Simulation summary

According to r2SCAN, amorphous indium zinc oxide (1:5 In:Zn) with one O replaced by N (on a fourfold-coordinated O site with Zn (1.96, 1.98, 2.00 Å) and In (2.23 Å) neighbors in the pristine host) (remark: a learned potential made the glass; not checked against measurements, and a related check on crystals missed; the RPA puts such levels lower in energy; one site in one model; in a larger cell the conduction band may take its electrons) has a (+/-) defect level below the bottom of the conduction band of 0.54 eV.
At the PBEsol level, Al_i diffusion along the Σ3 (111)[11̄0] symmetric tilt boundary in IrAl (CsCl type) (remark: not checked against measurements; the defect's lowest form includes an antisite, and might come apart) shows a [11̄0] migration barrier of 1.02 eV, a [112̄] migration barrier of 1.02 eV, an excess migration barrier over bulk for the easiest direction of 0.51 eV and a migration barrier in the easiest direction minus the bulk's, plus the segregation energy of -7.55 eV.
At the ωB97M-V//ωB97X-D3(BJ) level, the gas-phase dissociative ionization e⁻ + Mo(NtBu)(NMe2)2 → Mo(NMe2)2 + NtBu⁺ (rearranged) + 2 e⁻ (remark: not checked against measurements; a ground state's spin is unsure) shows a thermochemical threshold E_th(0 K) of 10.61 eV.
According to HSE06 on r2SCAN geometries, 1.0×10²¹ cm⁻³ Ge-doped SiC (polytype 4H, P63mc, C-site dopant fraction 2.08%) (periodic supercell, dopant charge state q = 0, k site next to 4 Si, undoped r2SCAN cell parameters, site point group 3m, SOC not included) (remark: not checked against measurements; another form is close in energy, and other methods may prefer it) has a doping-induced valence band edge shift (aligned at the host cores) of 0.351 eV, a retained spectral weight at the valence band maximum (VBM) of 52 %, a germanium character of the valence band edge of 19 %, a CBM shift upon doping, with host-core alignment of 0.010 eV, a remaining spectral weight at the bottom of the conduction band of 98 % and a germanium character of the conduction band edge of 1.3 %.
According to PBEsol on rescaled r2SCAN geometries, an unsupported 1.24-nm-thick nanosheet with (111) faces, made of Cu (Fm3̄m, No. 225) (6-atomic-layer slab, ordered O adsorption on the top side at a coverage of 9 × 10¹⁴ atoms/cm²) (remark: this method missed its lab check on elements' work functions) has an electron work function W, mean of the top and bottom sides of 5.74 eV.
At the r2SCAN + Boltzmann transport with a constant mean free path level, orthorhombic Pt₃Si (relaxed using the r2SCAN functional, c the shortest axis and b the longest) (remark: this method missed its lab check; the bands' parts of the mean Hall coefficient nearly cancel, so unequal scattering could change even its sign) shows a n_H(295 K) from the magnitude of the mean Hall coefficient of 1.23 ×10²² cm⁻³ and a Hall mobility per nm of mean free path at 295 K of 1.78 cm²/(V s).
At the ωB97M-V//ωB97X-D3(BJ) level, the product complex of the gas-phase protolysis Rh(C2H4)2Cp + HI → Rh(C2H4)2I + CpH (singlet) (remark: not checked against measurements) shows an enthalpy at 298 K with respect to the infinitely separated reactants of -30.0 kJ mol⁻¹.
At the r2SCAN-D4//ωB97X-D3(BJ) level, the gas-phase dissociative ionization e⁻ + InH2(iPr) → InH(iPr)⁺ + H + 2 e⁻ (remark: not checked against measurements) shows a thermochemical threshold E_th(0 K) of 8.96 eV.
At the HSE06 level, a substitutional Cu impurity at the Hf site (Cu_Hf) in HfO₄Zr (Pc, No. 7) (polar orthorhombic phase, Hf and Zr in alternate (001) planes, charge +1, spin 2, about C1 symmetry, nucleus: O with 1 Cu at 1.98 Å, 2 Zr at 2.14 to 2.34 Å and 1 Hf at 2.24 Å, 1.98 Å from the atom with the most spin) (remark: this charge is never the stable one; a lower, rearranged state exists) shows a p-orbital spin population in the atom's PAW sphere of 0.170 electrons.
According to harmonic transition-state theory on rev-vdW-DF2, surface decomposition of CH₂NH* to CHNH* + H* on the Si termination of NbSi₂(101̄2) (remark: this method missed its lab check on barriers) has a log10(k_1/s⁻¹), forward step, T = 200 °C of 7.6, a log10(k_1/s⁻¹), forward step, T = 300 °C of 8.5, a log10(k_1/s⁻¹), forward step, T = 400 °C of 9.2, a common logarithm of the rate constant of the back reaction in s⁻¹ per site, at 300 °C and unit coverages of 7.1 and a log10 of the reactive uptake coefficient per gas-surface collision at T = 300 °C of 0.0.
At the LAK on r2SCAN geometries level, an O atom (neighbours Zn at 1.94 Å (which has 5 O), In at 2.04 Å (6 O), In at 2.18 Å (4 O); 3.98 Å from the defect) at an O vacancy (charge 0; the missing O was bonded to 2 In, 1 Ga and 1 Zn; nearest metals Ga at 1.6 Å, In at 1.8 Å, Zn at 2.3 Å, In at 2.7 Å and In at 3.5 Å) in amorphous In-Ga-Zn oxide (In:Ga:Zn = 5:1:6) (remark: such values missed their lab check; a learned potential made the glass) shows a C_Q(¹⁷O) of 3.54 MHz and a quadrupolar asymmetry of 0.69.
According to RPBE//rev-vdW-DF2, the reaction Co(cyclo[CCHCHCHCH])* → Co* + cyclo[CCHCHCHCH]* on Co(0001) (remark: the saddle has no imaginary mode on a rigid slab) has a barrier height from the adsorbed reactant to the transition state of 0.74 eV.
At the r2SCAN+rVV10 level, 1L-MoS₂ after adsorption of 5.7 F/nm² (in-plane supercell area: 1.40 nm2) (remark: a rebuilt layer, which a real surface needn't reach; from a provisional projection; its electronic state is in doubt) shows an average ICOHP of uncleaved sulfur–molybdenum back bonds before the surface is modified (raised surface S with 1 added F attached) of -3.46 eV and an avg. intact S-Mo back-bond ICOHP (after modification, lifted surface S bonded to 1 added F) of -2.01 eV.
According to transition-state theory on rev-vdW-DF2//r2SCAN+rVV10, bis(dimethylamino)dimethylsilane adsorbed on amorphous Si3N4 with 4.3 NH2 and 4.3 NH per nm² (1.16 nm² cell) (remark: not checked against measurements; one patch of a glass that a learned potential made; the slab has a lower form) has an Arrhenius activation energy for molecular desorption (250 °C) of 0.55 eV, a base-10 logarithm of the rate constant for desorption of the intact molecule in s⁻¹ at 150 °C of 11.7 and a base-10 logarithm of the rate constant for desorption of the intact molecule in s⁻¹ at 250 °C of 12.9.
At the harmonic transition-state theory on r2SCAN+rVV10//rev-vdW-DF2 level, the dissociation of adsorbed cyclo[C(CH₂CH₃)(SiCl₃)CHCHCHCH] into adsorbed EtCp and SiCl₃ on the Ru/Si-terminated (110) surface of CsCl-type RuSi (remark: the same calculation in rev-vdW-DF2 missed its lab check on barriers; a much lower path may exist) shows a log10(k_1/s⁻¹), forward step, T = 200 °C of -1.0, a log10(k_1/s⁻¹), forward step, T = 300 °C of 1.7, a log10(k_1/s⁻¹), forward step, T = 400 °C of 3.5, a common logarithm of the rate constant of the back reaction in s⁻¹ per site, at 300 °C and unit coverages of -12.4 and a log10 of the reactive uptake coefficient per gas-surface collision at T = 300 °C of -8.6.
According to ωB97M-V//ωB97X-D3(BJ), gaseous Te(NH2)2 (name: diamidotellurium) has a Te 5p character of the excess-electron orbital in the relaxed anion of 53 %, a N 2p character of the excess-electron orbital in the relaxed anion of 38 %, a Te 5s character of the excess-electron orbital in the relaxed anion of 4 %, a fraction of the relaxed anion's excess-electron orbital outside the occupied free-atom shells of 4 % and a r_rms (added-electron orbital, anion at its optimized geometry) of 2.1 Å.
At the transition-state theory on HSE06-D3(BJ)//r2SCAN+rVV10 level, the reaction GeH4(g) → GeH3* + H* (dissociative adsorption) at the two atoms of one dimer (bare Si and bare Si) on clean Si(001)-(2×1) with one top-layer Ge neighbour that is not bonded to the reaction site, at the nearest like site (2.36 nm² simulation cell) (remark: r2SCAN+rVV10 missed its lab check on barriers) shows a log10 k_ads→TS (k in s⁻¹) at 800 °C of 10.3 and a log10 k_ads→TS (k in s⁻¹) at 1000 °C of 10.6.
At the ωB97M-V//ωB97X-D3(BJ) level, gaseous TiF2Cl (name: chlorodifluorotitanium) shows a positive-ion energy change on relaxing from the neutral's geometry of -0.36 eV.
According to RPBE-D3//r2SCAN+rVV10, atomic Cl adsorbed on hydroxylated bixbyite In2O3(111), with 3.4 bridging OH per nm² (coverage 0.56 per nm²) (remark: not checked against measurements; a self-trapped state could be lower; the gap nearly closes, so it's sensitive to the cell and method) has an E_slab+ads − E_slab − E_ads,free of -1.33 eV and an adsorption energy using one-half the total energy of free Cl₂ as the zero of -0.03 eV.
At the optB88-vdW//rev-vdW-DF2 level, BH₃* → BH₂* + H* on Ir(111) (remark: not checked against measurements) shows a reaction energy relative to isolated adsorbed species, without coadsorbate interactions of 0.00 eV.
According to transition-state theory on r2SCAN+rVV10, the reaction TiI4 → TiI3* + I* on Ru (0001), bare (cell footprint 1.01 nm², gas pressure set to 10 Pa) (remark: this method missed its lab check on sticking probabilities; a lower path may exist) has a log10 of the reaction probability per surface collision at 250 °C of 0.0.
According to r2SCAN ΔSCF on r2SCAN+rVV10 geometries, a surface Si atom (bonded to 3 Si, and to C of the adsorbate; 0.4 Å below the adsorbate-free surface's top heavy atom) beside intact adsorbed acetone on bare Si(100), with buckled dimers (p(2×2)) (coverage 0.85 per nm²) has a binding energy E_b of the silicon 2p3/2 level with respect to the vacuum level of the surface without adsorbates (calibrated to one measured line) of 104.19 eV, a silicon 2p3/2 core-electron binding energy shift (ΔCEBE) from the same level in the substrate of -0.05 eV, a ΔBE_initial(Si 2p3/2) vs. substrate peak of -0.15 eV and a final-state (screening) contribution to the Si 2p3/2 binding energy shift from the substrate line of 0.10 eV.
According to rev-vdW-DF2, cyclo-C(CH₂CH₃)CH₂CH₂CHCH adsorbed on Rh(211) has a d(H_ads–Rh_surf), shortest of 1.96 Å, a d(C_ads–Rh_surf), shortest of 2.10 Å and a max. C-C bond length (adsorbate) of 1.55 Å.
At the RPBE + defect scattering theory level, a substitutional W impurity at the Ti site (W_Ti) in Si₂Ti (Fddd, No. 70) (a shortest, b intermediate, c longest) (remark: not checked against measurements) shows a Tr(Δρ_0)/(3c) (c → 0) of 5.72 μΩ cm per at.%.